Computed values

According to r2SCAN, a (130) slab of Zn$_2$Ge$_3$O$_8$ (space group Cmc2$_1$) has a surface energy of 1.18 J/m².